- amorphous SiO2 surface with an OH density of 4.1 nm⁻², reaction O-[C10H23Si]* + HfCl4 → O-HfCl3* + [C10H23Si]Cl at a full inhibitor layer of (dimethylamino)dimethyl(octyl)silane (bound by SiMe2(nOct)(NMe2) + H* → SiC10H23* + C2H7N; 2.8 per nm²), surface cell area 1.45 nm²: r2SCAN+rVV10 (remark: an unconfirmed saddle; one patch of a glass that a learned potential made; the slab has a lower form) q_Bader of the reacting O atom at the transition state -1.55 e, q_Bader of the reacting Si atom at the transition state 2.88 e, q_Bader of the reacting Hf atom at the transition state 2.52 e, q_Bader of the reacting Cl atom at the transition state -0.67 e
- amorphous HfO2 with 6.7 OH per nm², reaction Hf(NEtMe)4 → HfC12H32N4(H)* (in which the surface's O-H bond parts, with what it took from the surface in brackets; Hf(NEtMe)4 = tetrakis(ethylmethylamido)hafnium), 1.19 nm² cell: r2SCAN+rVV10 (remark: one patch of a glass that a learned potential made) q_Bader of the reacting O atom at the transition state -1.34 e, q_Bader of the reacting H atom at the transition state 0.57 e, q_Bader of the reacting Hf atom at the transition state 2.45 e, q_Bader of the reacting N atom at the transition state -1.23 e